DFT results

Q: What does r²SCAN+rVV10 give for a short-circuited capacitor of tetragonal P4mm BaTiO<sub>3</sub>(001) with O-terminated RuO<sub>2</sub>(110) electrodes (11 cation planes thick, ending in TiO2, rutile RuO2 strained to fit the film, abrupt single-domain model, polarity named as it started, at the interface that the polarization points toward) (remark: not checked against measurements; the film didn't stay uniform, so its phase and any polarization are only the starting ones)?
A: The areal density of Ti(film)–O(electrode) contacts is 5.1 per nm², the minimum d(Ti–O) across the interface (film Ti, electrode O) is 1.85 Å, the mean interfacial bond length between film Ti and electrode O is 1.85 Å, the areal density of O(film)–Ru(electrode) contacts is 5.1 per nm², the minimum d(O–Ru) across the interface (film O, electrode Ru) is 2.00 Å and the mean interfacial bond length between film O and electrode Ru is 2.02 Å.